an O vacancy with added NH near the interface of HfO2/SiO2 on Si0.75Ge0.25(001) strained to Si (in a-SiO2, 0.1 Å from Si0.75Ge0.25/SiO2 interface 1 at the top Si0.75Ge0.25(001) surface) was studied in HISS (remark: one site in one model; shallow levels aren't counted), where its stable charge state q for EF anywhere in the Si0.75Ge0.25 band gap equals 0.00 e.

Within HISS, an O dangling bond (backed by one Si) with added H near the interface of SiO2 on Si0.75Ge0.25(110) strained to Si (at a depth of 5.8 Å in amorphous SiO2 from interface 1) (remark: one site in one model; shallow levels aren't counted; a lower structure may be missing) is found to have a stable charge state q for EF anywhere in the Si0.75Ge0.25 band gap of 0.00 e.